At the r2SCAN level, ZrPd4Al3 intermetallic (space group R-3m, No. 166) shows a ħω_p (intraband, unscreened) of 5.28 eV, a minimum unscreened ħω_p over polarizations of 5.05 eV, a lowest plasmon frequency of 15.50 eV, a localised surface plasmon Q factor (−ε_1/ε_2) for 633 nm light of 0.43, a solar absorptance α_s (opaque) of 36 % and a visible transmittance T_vis at a film thickness of 10 nm of 39 %. At the r2SCAN level, ordered Ta1.5Nb1.5Rh (space group R32, No. 155) shows a ħω_p (intraband, unscreened) of 3.72 eV, a lowest plasmon frequency of 22.53 eV, a localised surface plasmon Q factor (−ε_1/ε_2) for 633 nm light of 0.13, a solar absorptance α_s (opaque) of 33 %, a visible transmittance T_vis at a film thickness of 10 nm of 10 % and an energy width ΔE of the hyperbolic window of 0.00 eV. According to r2SCAN, La2Cu2Al3 intermetallic (space group C2/m, No. 12) has a ħω_p (intraband, unscreened) of 3.50 eV, a minimum unscreened ħω_p over polarizations of 2.99 eV, a lowest plasmon frequency of 12.73 eV, a localised surface plasmon Q factor (−ε_1/ε_2) for 633 nm light of 0.03, a solar absorptance α_s (opaque) of 40 % and a visible transmittance T_vis at a film thickness of 10 nm of 19 %. According to r2SCAN, La2Cu3Sn intermetallic (space group Fmmm, No. 69) has a ħω_p (intraband, unscreened) of 2.79 eV, a minimum unscreened ħω_p over polarizations of 2.36 eV, a lowest plasmon frequency of 12.12 eV, a localised surface plasmon Q factor (−ε_1/ε_2) for 633 nm light of 0.30, a solar absorptance α_s (opaque) of 42 % and a visible transmittance T_vis at a film thickness of 10 nm of 36 %. According to r2SCAN, Ta5Cu4Ge4 (space group I4/m) has a ħω_p (intraband, unscreened) of 2.65 eV, a minimum unscreened ħω_p over polarizations of 2.36 eV, a lowest plasmon frequency of 19.59 eV, a solar absorptance α_s (opaque) of 46 %, a visible transmittance T_vis at a film thickness of 10 nm of 24 % and an energy width ΔE of the hyperbolic window of 0.00 eV. At the r2SCAN level, NbAu intermetallic (space group Cmme, No. 67) shows a ħω_p (intraband, unscreened) of 6.35 eV, a minimum unscreened ħω_p over polarizations of 5.04 eV, a lowest plasmon frequency of 13.02 eV, a localised surface plasmon Q factor (−ε_1/ε_2) for 633 nm light of 0.24, a solar absorptance α_s (opaque) of 35 % and a visible transmittance T_vis at a film thickness of 10 nm of 21 %. According to r2SCAN, TiVN2 (space group P4/mmm) has a ħω_p (intraband, unscreened) of 3.07 eV, a lowest plasmon frequency of 12.26 eV, a localised surface plasmon Q factor (−ε_1/ε_2) for 633 nm light of 0.66, a solar absorptance α_s (opaque) of 42 %, a visible transmittance T_vis at a film thickness of 10 nm of 34 % and an average imaginary part of the interband relative permittivity (800–2500 nm) of 30. According to r2SCAN, Mo2CuGa5 (space group Cmmm) has a ħω_p (intraband, unscreened) of 1.87 eV, a minimum unscreened ħω_p over polarizations of 1.71 eV, a lowest plasmon frequency of 16.67 eV, a solar absorptance α_s (opaque) of 52 %, a visible transmittance T_vis at a film thickness of 10 nm of 18 % and an energy width ΔE of the hyperbolic window of 0.00 eV. At the r2SCAN level, Ba3Au4 intermetallic (space group Immm, No. 71) shows a ħω_p (intraband, unscreened) of 3.34 eV, a minimum unscreened ħω_p over polarizations of 3.14 eV, a lowest plasmon frequency of 7.09 eV, a localised surface plasmon Q factor (−ε_1/ε_2) for 633 nm light of 0.31, a solar absorptance α_s (opaque) of 52 % and a visible transmittance T_vis at a film thickness of 10 nm of 44 %. According to r2SCAN, Y6CSe5 (space group C2/m, No. 12) has a ħω_p (intraband, unscreened) of 3.76 eV, a minimum unscreened ħω_p over polarizations of 3.57 eV, a lowest plasmon frequency of 16.54 eV, a localised surface plasmon Q factor (−ε_1/ε_2) for 633 nm light of 0.03, a solar absorptance α_s (opaque) of 56 % and a visible transmittance T_vis at a film thickness of 10 nm of 76 %. At the r2SCAN level, calcium nickel copper antimonide (Ca2NiCu3Sb4) (space group P-4m2, No. 115) shows a ħω_p (intraband, unscreened) of 4.23 eV, a minimum unscreened ħω_p over polarizations of 3.28 eV, a lowest plasmon frequency of 14.15 eV, a solar absorptance α_s (opaque) of 43 %, a visible transmittance T_vis at a film thickness of 10 nm of 31 % and an energy width ΔE of the hyperbolic window of 0.30 eV. At the r2SCAN level, Nb2V3Ru intermetallic (space group R-3m, No. 166) shows a ħω_p (intraband, unscreened) of 3.86 eV, a minimum unscreened ħω_p over polarizations of 3.64 eV, a lowest plasmon frequency of 10.08 eV, a solar absorptance α_s (opaque) of 38 %, a visible transmittance T_vis at a film thickness of 10 nm of 11 % and an energy width ΔE of the hyperbolic window of 0.00 eV.